First-principles data

Sn$_6$PbGeS$_8$ (R3); r2SCAN+rVV10; calculated band gap E$_g$ 1.53 eV
NbCo$_2$Te$_6$ (P6$_3$/mmc); DFT (r2SCAN) (remark: the magnetic order is undecided); maximum local magnetic moment 0.55 μ_B; μ$_{0M}$ 0.04 T; unsigned degree of spin polarisation at E$_F$ 25 %; min(E$_{non}$-FM) − E$_{FM}$ 0.0 meV per magnetic atom
FeScSi (Pnma), (201) surface plane; DFT (r2SCAN); specific surface energy 2.04 J m⁻²
Rb3LiGe2Si2 (Pnma); DFT (r2SCAN); V/N 31.7 Å^3/atom
PtCo$_7$B (F-43m); DFT (r2SCAN); formation energy 0.06 eV/atom
AlRuTi$_2$ (Fm-3m); DFT (PBEsol); formation energy -0.42 eV/atom
TaTi$_3$Ba$_4$O$_{12}$ (P4/mmm); DFT (r2SCAN); B$_0$ 179 GPa
monoclinic MoPO4·H2O (C2/c, no. 15); hybrid DFT (HSE06); calculated band gap E$_g$ 3.60 eV
GaSiSb (Pm); r2SCAN+rVV10; magnetic moment per atom 0.00 Bohr magnetons per atom
NbMo6S8 (R-3); DFT (r2SCAN); calculated band gap E$_g$ 0.00 eV; vs experiment: band gap = 0 eV (Chevrel phase, a metal, no gap)
NiAlTaO6 (Pnn2); r2SCAN+U; V/N 10.2 Å^3/atom
AgCs$_3$O (Pm-3m); DFT (r2SCAN); ρ$_{calc}$ 4.31 g/cm3; formation energy ΔE$_{cp}$ relative to the most competing phases 108 meV/atom; cohesive energy 2.15 eV/atom
V$_2$RuO$_6$ (P2$_1$/c); r2SCAN+U+rVV10; maximum local magnetic moment 1.13 μ_B; μ$_{0M}$ 0.26 T; min(E$_{non}$-FM) − E$_{FM}$ -27 meV per magnetic atom
Hf2ZrTaFe8 (P3m1), (11-22) surface; DFT (r2SCAN); specific surface energy 2.57 J m⁻²
CuW (P-1); DFT (r2SCAN); formation energy 0.05 eV/atom
GdNbSiN4 (Cc); r2SCAN+rVV10; calculated min. direct gap 2.61 eV
Mn$_4$LiO$_8$ (Cm); derived from the RPA on the spins' coupling (on r2SCAN+U's orbitals); energy gain of the best antiparallel spin arrangement over parallel alignment in the random phase approximation 23 meV per magnetic atom
Mo$_3$AlO$_6$ (Pna2$_1$); DFT (r2SCAN); magnetic moment per atom 0.00 Bohr magnetons per atom
Pt$_3$Se$_2$ (P-1); r2SCAN+rVV10; ρ$_{calc}$ 13.58 g/cm3; formation energy ΔE$_{cp}$ relative to the most competing phases 9 meV/atom; cohesive energy 5.07 eV/atom; density of states at the Fermi energy 0.34 per eV per atom
Ir$_{24}$CoMn$_3$ (R-3m); DFT (r2SCAN); formation energy -0.07 eV/atom
InNbWN4 (P4122); DFT (r2SCAN); formation energy -0.52 eV/atom
Nb$_2$Ba$_5$RbTe$_{10}$ (I422), double counting: fixed, bands: pbesol, kelvin: 600; PBEsol+DMFT at 600 K with a fixed double counting; magnetic-ion character at the poorer band edge in DMFT, set to 0 if gapless or if a wide band determines the gap 0.00 %
Mg11V5O16 (R-3m); r2SCAN+U; V/N 9.5 Å^3/atom
SrTiNb2N5 (C2/m); DFT (r2SCAN); formation energy -1.37 eV/atom